First-principles data

compound & system & method & minimum Ga-Cu distance between adsorbate Ga and surface Cu [Å] \\
\hline
Ga(NMe2)3 adsorbed on bare Cu(111) & non-dissociative adsorption, θ = 0.67 nm⁻² & rev-vdW-DF2 & 2.52 \\